Computed values

- CdScZnZr in I4/mmm, no. 139: DFT (PBEsol) volume 19.5 Å³ per atom
- CNNbTa in Pmm2, no. 25: r2SCAN meta-GGA volume 11.1 Å³ per atom